compound	space group	system	theory	remark	result
cubic HfN(100)/zinc-blende BeTe(110) contact	-	-	r2SCAN+rVV10 with HSE06 band edges	this method failed a lab check: a barrier's change between two metals on one substrate	barrier height Φ_Bn 0.923 eV; barrier height Φ_Bp 1.46 eV
cubic PtSn2(110)/zinc-blende AlSb(110)	-	-	r2SCAN+rVV10	this method failed a lab check: work of separation	work of interfacial separation 1.06 J/m²
cubic SrO(100) covered by orthorhombic SiS2(110)	-	-	r2SCAN+rVV10 with HSE06 band edges	-	E_v(SiS2) - E_v(SrO) -1.84 eV; E_c(SiS2) - E_c(SrO) -2.74 eV
hexagonal Re(0001)/rhombohedral PrAlO3(0001)	-	-	r2SCAN+rVV10	-	shortest interfacial contact distance 2.03 Å; interfacial dipole 1.82 eV
GaN channel with an Al0.6Si0.4O1.24N0.31 dielectric	-	-	dielectric-dependent PBE0	a learned potential made the glass	calculated band-gap energy of the gate insulator 6.67 eV
scheelite-type ZrGeO4(001) covered by cubic SiC2N4(100)	-	-	r2SCAN+rVV10 with HSE06 band edges	-	E_v(SiC2N4) - E_v(ZrGeO4) 1.21 eV; E_c(SiC2N4) - E_c(ZrGeO4) 0.953 eV
cubic ZnSe(110) covered by cubic TlBr(110)	-	-	r2SCAN+rVV10 with HSE06 band edges	-	E_v(TlBr) - E_v(ZnSe) -0.846 eV; E_c(TlBr) - E_c(ZnSe) -1.34 eV
Au(100)/1L TiS3 junction	-	-	r2SCAN+rVV10 with HSE06 band edges	this method failed a lab check: a barrier's change between two contacts, against spectra	barrier height Φ_Bn 0.258 eV; barrier height Φ_Bp 0.857 eV
Pnma MoO3(100) on P-1 CaGe2O5(100)	-	-	r2SCAN+rVV10	-	work of interfacial separation 0.368 J/m²; shortest interfacial contact distance 2.44 Å; interfacial dipole -0.118 eV
Hf3GaC2	P63/mmc	-	r²SCAN	-	strain ε of the best symmetry-retaining coincidence lattice with AlN(0001) 5.6 %; MCIA on AlN(0001) (mismatch ≤ 2%) 109 Å²; lattice mismatch strain with AlN(0001) for the best simple match that retains symmetry 5.6 %; misfit strain for the best simple lattice match to AlN(0001) 5.6 %
Ni2La3B2N3	I4/mmm, #139	partner: Ti(0001), face: (0 0 1)	r²SCAN	-	W_adh with Ti(0001) (DFT, r²SCAN) 2.16 J/m²; wetting ratio with the titanium (0001) surface calculated using the r²SCAN meta-GGA 0.489
Zn0.625Cd0.375S0.125Te0.875/Cd0.5625Mg0.4375Se on GaSb(001)	-	-	HSE06 + SOC	-	E_c(Cd0.5625Mg0.4375Se) - E_c(Zn0.625Cd0.375S0.125Te0.875) -0.317 eV; E_v(Zn0.625Cd0.375S0.125Te0.875) - E_v(Cd0.5625Mg0.4375Se) 1.09 eV; calculated E_g(Zn0.625Cd0.375S0.125Te0.875) 1.40 eV; calculated E_g(Cd0.5625Mg0.4375Se) 2.17 eV